Computed values

* Ta3Nb2O11ClF (space group P1): r2SCAN+D4 volume 15.4 Å³ per atom
* SnMoO4F2 (space group P-1), (001) surface: r2SCAN+rVV10 semilocal ionisation energy 9.36 eV, semilocal electron affinity 7.00 eV
* KLi<sub>5</sub>Nb<sub>6</sub>O<sub>12</sub> (space group P31m, no. 157): DFT-r2SCAN net magnetic moment 0.00 μB per atom
* Cd₂RuCl₆(0001) (space group R3̄): r2SCAN+rVV10 surface energy 0.12 J/m²